{"formula": "B2 PdCu", "sg": "Pm-3m", "case": "Ti(Cu) defect, site fraction 1/16", "xc": "r²SCAN", "density of states within about 0.4 eV of the Fermi energy [states/eV per atom]": 0.449}